Simulation summary

the gas-phase reaction Al(CH3CH(CH2)CH3)2(Me-amd) → Al(CH3CH(CH2)CH3)2 + Me-amd (Me-amd: N,N'-dimethylacetamidinate) was studied in a collision-limit estimate on CCSD(T)//PBE0-D3(BJ) with Lindemann falloff (remark: not checked against measurements; the program warned about an electronic state), where its upper-limit log10 k (k in s⁻¹) at 300 °C with 100 Pa of N$_2$ as bath gas equals -25.2.